DFT results

GFN1-xTB (tight binding) predicts that 1T-TiS2 (P-3m1) (+1.2% shear strain between [1-100] and [11-20]) has a lowest optical phonon frequency at Γ (imaginary shown as negative) of 221.4 cm^-1.